Compound; Symmetry; Theory; Result
monoclinic AgCuF3; C2/m, no. 12; r2SCAN+U; "Vzz at the Ag nucleus 9.09 ×10²¹ V/m²; Ag-site field-gradient asymmetry parameter 0.50; Vzz at the Cu nucleus -21.6 ×10²¹ V/m²; Cu-site field-gradient asymmetry parameter 0.53; Cu quadrupolar coupling constant CQ (absolute value) 115 MHz; highest-frequency Cu NQR line 60.1 MHz"
rhombohedral F8K3Na3Zn; R-3m, no. 166; r2SCAN; "Vzz at the K nucleus -4.12 ×10²¹ V/m²; K-site field-gradient asymmetry parameter 0.11; K quadrupolar coupling constant CQ (absolute value) 6.00 MHz; highest-frequency K NQR line 3.01 MHz; Vzz at the Na nucleus 0.92 ×10²¹ V/m²; Na-site field-gradient asymmetry parameter 0.21"
La2Pd4Ge3Sb; P-4m2; r2SCAN; "Vzz at the La nucleus 3.88 ×10²¹ V/m²; La-site field-gradient asymmetry parameter 0.29; La quadrupolar coupling constant CQ (absolute value) 19.3 MHz; highest-frequency La NQR line 4.10 MHz; Vzz at the Sb nucleus -17.3 ×10²¹ V/m²; Sb-site field-gradient asymmetry parameter 0.00"
Zr5MoZn4; P4/mmm; r2SCAN; "Vzz at the Mo nucleus 8.80 ×10²¹ V/m²; Mo-site field-gradient asymmetry parameter 0.00; Mo quadrupolar coupling constant CQ (absolute value) 4.68 MHz; highest-frequency Mo NQR line 1.40 MHz"
rhombohedral Np3Rb3S8Sn; R-3m, no. 166; r2SCAN+rVV10; "Vzz at the Rb nucleus -6.02 ×10²¹ V/m²; Rb-site field-gradient asymmetry parameter 0.40; Rb quadrupolar coupling constant CQ (absolute value) 19.4 MHz; highest-frequency Rb NQR line 9.97 MHz; Vzz at the Sn nucleus 1.15 ×10²¹ V/m²; Sn-site field-gradient asymmetry parameter 0.75"
orthorhombic Cs5F2O4Tc; Amm2, no. 38; r2SCAN+rVV10; "Vzz at the Tc nucleus -3.28 ×10²¹ V/m²; Tc-site field-gradient asymmetry parameter 0.25; Tc quadrupolar coupling constant CQ (absolute value) 10.2 MHz; highest-frequency Tc NQR line 1.70 MHz; Vzz at the F nucleus 0.99 ×10²¹ V/m²; F-site field-gradient asymmetry parameter 0.43"
monoclinic CNa2O7PSc; P2_1/m, no. 11; r2SCAN; "Vzz at the Na nucleus -1.01 ×10²¹ V/m²; Na-site field-gradient asymmetry parameter 0.58; Na quadrupolar coupling constant CQ (absolute value) 2.55 MHz; highest-frequency Na NQR line 1.35 MHz; Vzz at the Sc nucleus 1.70 ×10²¹ V/m²; Sc-site field-gradient asymmetry parameter 0.60"
orthorhombic C2H7N4NaO2; Pnma, no. 62; r2SCAN+rVV10; "Vzz at the Na nucleus -0.47 ×10²¹ V/m²; Na-site field-gradient asymmetry parameter 0.56; Na quadrupolar coupling constant CQ (absolute value) 1.18 MHz; highest-frequency Na NQR line 0.618 MHz; Vzz at the O nucleus -13.6 ×10²¹ V/m²; O-site field-gradient asymmetry parameter 0.83"
Cr2Pd8As; Immm; r2SCAN; "Vzz at the Cr nucleus -0.81 ×10²¹ V/m²; Cr-site field-gradient asymmetry parameter 0.13; Cr quadrupolar coupling constant CQ (absolute value) 2.94 MHz; highest-frequency Cr NQR line 1.47 MHz; Vzz at the As nucleus 11.0 ×10²¹ V/m²; As-site field-gradient asymmetry parameter 0.49"
monoclinic Cs2O7Pu2; C2/m, no. 12; r2SCAN+U; "Vzz at the Cs nucleus 3.68 ×10²¹ V/m²; Cs-site field-gradient asymmetry parameter 0.23; Cs quadrupolar coupling constant CQ (absolute value) 0.305 MHz; highest-frequency Cs NQR line 0.065 MHz"
La7BiS5; Cmcm; r2SCAN+rVV10; "Vzz at the Bi nucleus -25.3 ×10²¹ V/m²; Bi-site field-gradient asymmetry parameter 0.21; Bi quadrupolar coupling constant CQ (absolute value) 258 MHz; highest-frequency Bi NQR line 42.9 MHz"
monoclinic Ca2PdSn3; Cm, no. 8; r2SCAN; "Vzz at the Pd nucleus -2.04 ×10²¹ V/m²; Pd-site field-gradient asymmetry parameter 0.29; Pd quadrupolar coupling constant CQ (absolute value) 32.5 MHz; highest-frequency Pd NQR line 9.61 MHz"